Computed values

4-layer MoS2 film with an AbA/BcB/AbA/BaB stacking sequence, site letters run upward through the stack, cations lowercase and anions uppercase; r2SCAN+rVV10; perpendicular separation of neighbouring atomic planes across the gap between layers 1 and 2 from the bottom: 3.100 Å; perpendicular separation of neighbouring atomic planes across the gap between layers 2 and 3 from the bottom: 3.092 Å; perpendicular separation of neighbouring atomic planes across the gap between layers 3 and 4 from the bottom: 3.120 Å
stack of MoSe2, MoSe2 and WSe2 (bottom to top) in AbA BcB AbA stacking, sites labeled bottom to top, uppercase for anions and lowercase for cations, strained to the same lattice parameter; rev-vdW-DF2 (remark: not checked against measurements); perpendicular separation of neighbouring atomic planes across the gap between layers 1 and 2 from the bottom: 3.154 Å; perpendicular separation of neighbouring atomic planes across the gap between layers 2 and 3 from the bottom: 3.166 Å
5-layer stack of BN in Ab Bc Ca Bc Ca stacking, site letters run upward through the stack, cations lowercase and anions uppercase; r2SCAN+rVV10; perpendicular separation of neighbouring atomic planes across the gap between layers 1 and 2 from the bottom: 3.277 Å; perpendicular separation of neighbouring atomic planes across the gap between layers 2 and 3 from the bottom: 3.263 Å; perpendicular separation of neighbouring atomic planes across the gap between layers 3 and 4 from the bottom: 3.261 Å; perpendicular separation of neighbouring atomic planes across the gap between layers 4 and 5 from the bottom: 3.275 Å
a stack of α-In2Se3 (fourfold side down), α-In2Se3 (fourfold side up) and α-In2Se3 (fourfold side down) (bottom to top) in AbBcA BcAaB AbBcA stacking, sites lettered from the bottom, anions in capitals; optB86b-vdW (remark: not checked against measurements); perpendicular separation of neighbouring atomic planes across the gap between layers 1 and 2 from the bottom: 2.851 Å; perpendicular separation of neighbouring atomic planes across the gap between layers 2 and 3 from the bottom: 3.086 Å
a 5-layer stack of WS2 in AbA BcB AbA CaC AcA stacking, sites lettered from the bottom, anions in capitals; optB86b-vdW (remark: not checked against measurements); perpendicular separation of neighbouring atomic planes across the gap between layers 1 and 2 from the bottom: 3.067 Å; perpendicular separation of neighbouring atomic planes across the gap between layers 2 and 3 from the bottom: 3.065 Å; perpendicular separation of neighbouring atomic planes across the gap between layers 3 and 4 from the bottom: 3.066 Å; perpendicular separation of neighbouring atomic planes across the gap between layers 4 and 5 from the bottom: 3.077 Å
4L-WSe2 in the AbA/BaB/AbA/BaB stacking configuration, site letters run upward through the stack, cations lowercase and anions uppercase; LDA (remark: not checked against measurements); perpendicular separation of neighbouring atomic planes across the gap between layers 1 and 2 from the bottom: 3.068 Å; perpendicular separation of neighbouring atomic planes across the gap between layers 2 and 3 from the bottom: 3.076 Å; perpendicular separation of neighbouring atomic planes across the gap between layers 3 and 4 from the bottom: 3.068 Å
3-layer stack of H-MoTe2 in AbA CaC AcA stacking, site letters run upward through the stack, cations lowercase and anions uppercase; rev-vdW-DF2 (remark: not checked against measurements); perpendicular separation of neighbouring atomic planes across the gap between layers 1 and 2 from the bottom: 3.444 Å; perpendicular separation of neighbouring atomic planes across the gap between layers 2 and 3 from the bottom: 3.403 Å
a 4-layer stack of MoSe2 in AbA BcB CaC BcB stacking, sites lettered from the bottom, anions in capitals; rev-vdW-DF2 (remark: not checked against measurements); perpendicular separation of neighbouring atomic planes across the gap between layers 1 and 2 from the bottom: 3.153 Å; perpendicular separation of neighbouring atomic planes across the gap between layers 2 and 3 from the bottom: 3.154 Å; perpendicular separation of neighbouring atomic planes across the gap between layers 3 and 4 from the bottom: 3.153 Å
MoS2–WS2–MoS2 trilayer slab with atomic planes in the sequence AbA BcB CbC from bottom to top, sites labeled bottom to top, uppercase for anions and lowercase for cations, strained to the same lattice parameter; optB86b-vdW (remark: not checked against measurements); perpendicular separation of neighbouring atomic planes across the gap between layers 1 and 2 from the bottom: 3.057 Å; perpendicular separation of neighbouring atomic planes across the gap between layers 2 and 3 from the bottom: 3.065 Å
4-layer stack of GaS in AbbA BccB CaaC AbbA stacking, site letters run upward through the stack, cations lowercase and anions uppercase; r2SCAN+rVV10; perpendicular separation of neighbouring atomic planes across the gap between layers 1 and 2 from the bottom: 3.185 Å; perpendicular separation of neighbouring atomic planes across the gap between layers 2 and 3 from the bottom: 3.178 Å; perpendicular separation of neighbouring atomic planes across the gap between layers 3 and 4 from the bottom: 3.185 Å